First-principles data

| formula | symmetry | system | method | result |
|---|---|---|---|---|
| GaIn3P2Sb2 | C2/m, #12 | - | HSE06 hybrid DFT | density of states within about 0.2 eV of the Fermi level 0.351 states/eV per atom |
| MnPd2PtO6 | Cmmm | +1.5% biaxial strain in the (001) plane | LDA+U | density of states within about 0.2 eV of the Fermi level 0.413 states/eV per atom; spin polarisation near the Fermi level -21.95 %; largest spin moment on one atom 4.379 μB |
| VTaC2 | R-3m | - | r²SCAN-L | density of states within about 0.2 eV of the Fermi level 0.429 states/eV per atom; mean Fermi velocity 4.654 10⁵ m/s |
| CuGePS | R3m, #160 | +2.25% shear, axes [1-100] and [11-20] | r2SCAN meta-GGA | density of states within about 0.2 eV of the Fermi level 0.046 states/eV per atom; energy relative to the unstrained cell 1.313 meV/atom; shear stress 0.990 GPa |
| Au2BaGe2 | I4/mmm, #139 | - | DFT (PBEsol) | density of states within about 0.2 eV of the Fermi level 0.369 states/eV per atom; Drude plasma energy (mean over directions) 5.183 eV; Drude plasma energy (in the basal plane) 4.924 eV; Drude plasma energy (along c) 5.666 eV; resistivity times mean free path, ρλ (mean over directions) 14.90 10⁻¹⁶ Ω m²; resistivity times mean free path, ρλ (in the basal plane) 15.83 10⁻¹⁶ Ω m² |
| Cu2Al3 | I4/mmm, #139 | P = 4 GPa | DFT (PBEsol) | density of states within about 0.2 eV of the Fermi level 0.334 states/eV per atom |
| In3CuSb2S2 | P-4m2, #115 | - | PBEsol+D3(BJ) | density of states within about 0.2 eV of the Fermi level 0.159 states/eV per atom |
| BiSnInAu3 | R3, #146 | +3.6% shear, axes [11-20] and [1-100] | TM | density of states within about 0.2 eV of the Fermi level 0.422 states/eV per atom |
| RuWTiC | P-6m2, #187 | - | OFR2 | density of states within about 0.2 eV of the Fermi level 0.508 states/eV per atom |
| Zn4ScLa | P6/mmm, #191 | - | HSE06 hybrid DFT | density of states within about 0.2 eV of the Fermi level 0.569 states/eV per atom; shear modulus (Hill average) 44.56 GPa; Young's modulus (Hill average) 109.7 GPa; elastic constant C11 150.6 GPa; elastic constant C12 36.59 GPa; elastic constant C13 30.48 GPa |
| GaIr2Zr | P4/mmm, #123 | - | HSE06 hybrid DFT | density of states within about 0.2 eV of the Fermi level 0.247 states/eV per atom; shear modulus (Hill average) 92.25 GPa; Young's modulus (Hill average) 244.3 GPa; elastic constant C11 327.1 GPa; elastic constant C12 182.8 GPa; elastic constant C13 169.3 GPa |
| Ti6CO2 | P-31m | - | MS1 | density of states within about 0.2 eV of the Fermi level 0.753 states/eV per atom |
| Rh2BaAs2 | I4/mmm, #139 | cell parameters taken from BaRh2P2 | r2SCAN meta-GGA | density of states within about 0.2 eV of the Fermi level 0.507 states/eV per atom |
| ZrP (zirconium monophosphide) | R3m, #160 | - | HSE06 hybrid DFT | density of states within about 0.2 eV of the Fermi level 0.165 states/eV per atom; mean Fermi velocity 3.599 10⁵ m/s |
| IrCoLuGe2 | I-4m2, #119 | biaxial ε∥ = +1.5%, (001) plane | r2SCAN meta-GGA | density of states within about 0.2 eV of the Fermi level 0.422 states/eV per atom; energy relative to the unstrained cell 6.190 meV/atom; mean in-plane stress, positive in tension 3.856 GPa |
| Al3RhCo2 | P4/mmm, #123 | - | DFT (PBEsol) | density of states within about 0.2 eV of the Fermi level 0.426 states/eV per atom; spin polarisation near the Fermi level 15.36 %; largest spin moment on one atom 0.106 μB |